## In2Al2PSb3 [Pmm2, no. 25]
PBEsol+D3(BJ)+SOC results
formation enthalpy: -0.06 eV/atom

## InSbTeSSe [Pm, no. 6]
rVV10 results
cell volume per atom: 31.7 Å3/atom

## RuCoNiAl3 [P4mm, no. 99], (001) plane strained biaxially by +1%
HSE12 results
electronic DOS in a window of about ±0.2 eV centered on the Fermi energy: 0.172 states/eV per atom
total energy per atom referenced to zero strain: 3.130 meV/atom
avg. in-plane stress (+ = tension): 4.042 GPa

## BaCuGaSi2 [I-4m2, no. 119]
LDA (VWN) results
electronic DOS in a window of about ±0.2 eV centered on the Fermi energy: 0.224 states/eV per atom

## NaCl-type CdSe, (001) plane strained biaxially by -2%
HSE12 results
remark: doubtful
calculated energy gap: 0.65 eV
experiment: unstrained CdSe (P63mc): band gap = 1.74 eV (300 K)

## SnCdSeTe [P4mm]
GGA-PBEsol results
cell volume per atom: 26.9 Å3/atom

## In2Ga6Se7S [P3m1], +0.5% biaxial strain in the (0001) plane
CAM-B3LYP results
calculated energy gap: 3.84 eV

## Zn2AlBiO6 [R3, no. 146]
PBE0 results
calculated energy gap: 3.21 eV

## BaAu2GaGe [I-4m2], -0.75% biaxial strain in the (110) plane
r2SCAN meta-GGA results
lowest Γ-point phonon frequency excluding acoustic modes (imaginary reported as negative): 56.33 cm⁻¹

## InGaS2 [I4/mcm, no. 140]
HSE06 hybrid DFT results
lowest Γ-point phonon frequency excluding acoustic modes (imaginary reported as negative): 46.09 cm⁻¹

## SrP [Immm], on the lattice of SrAs
vdW-DF3-opt2 results
remark: doubtful: the gap is so narrow that the bands may be crossed or inverted
calculated smallest valence-to-conduction band gap at the same k-point: 0.549 eV

## MgZnSe2 [P3m1, no. 156], at 1.5 GPa
r2SCAN meta-GGA results
a-axis length: 4.065 Å
c-axis lattice parameter: 6.671 Å
density ρ: 4.308 g/cm3
average distance from each atom to its closest neighbor: 2.465 Å
shortest Se nearest-neighbour distance: 2.438 Å
maximum first-shell bond length around selenium: 2.559 Å

## TiMo2TaSi4 [Pmm2], -1.5% uniaxial strain along [010]
r2SCAN meta-GGA results
lowest Γ-point phonon frequency excluding acoustic modes (imaginary reported as negative): 29.32 cm⁻¹

## YTlSe2 [P63/mmc, no. 194]
r2SCAN meta-GGA results
remark: without LO-TO splitting
highest Γ-point phonon frequency: 230 cm⁻¹

## Fr6H2BrCl3 [Cm], +1.5% biaxial strain in the (100) plane
PET-MAD-S 1.6 (machine-learned potential) results
cell volume per atom: 41.4 Å3/atom

## cubic diamond (C), shear strain of +2.25% between the [001] and [110] directions
AIREBO (force field) results
lowest Γ-point phonon frequency excluding acoustic modes (imaginary reported as negative): 1604 cm⁻¹

## Mg2SiSe4 [I-42m, no. 121]
SevenNet-0 (machine-learned potential) results
cell volume per atom: 27.5 Å3/atom

## Sc2ZrPdPt2 [C2/c], +1% biaxial strain in the (001) plane
GGA-PBEsol results
remark: without LO-TO splitting
highest Γ-point phonon frequency: 235 cm⁻¹

## Hg3Zn2Se5 [R3m, no. 160]
Stillinger-Weber (force field) results
isotropic shear modulus μ (Hill approximation): 21.92 GPa
Young's modulus E in the Hill approximation: 58.38 GPa
elastic stiffness c11: 96.21 GPa
elastic stiffness c12: 45.38 GPa
elastic stiffness c13: 38.26 GPa
elastic stiffness c33: 85.36 GPa

## NbMnTe4 [P2/m], on the lattice of IrMnTe4
r²SCAN+rVV10 results
net spin moment: 0.71 μB per atom

## HPbSI [C2/m, no. 12]
r²SCAN+rVV10 results
cell volume per atom: 25.7 Å3/atom

## YCuGe [P63mc, no. 186]
GGA-PBEsol results
remark: without LO-TO splitting
highest Γ-point phonon frequency: 233 cm⁻¹

## 4H-Au [P63/mmc]
PET-MAD-S 1.6 (machine-learned potential) results
remark: without LO-TO splitting
highest Γ-point phonon frequency: 131 cm⁻¹

## L12 FePt3 [Pm-3m, no. 221], (001) plane strained biaxially by +1.6%
r2SCAN meta-GGA results
remark: not the ground state
density ρ: 17.89 g/cm3
average distance from each atom to its closest neighbor: 2.745 Å
shortest Pt nearest-neighbour distance: 2.745 Å
maximum first-shell bond length around platinum: 2.794 Å
lattice strain perpendicular to the (001) planes: -2.008 %
experiment: unstrained FePt3 (isoferroplatinum, Pm-3m): density = 18.41 g/cm³ (calculated from X-ray cell)